Computed values

Cs3F2I [P-3m1] was studied in DFT (r2SCAN), where its static k value equals 8.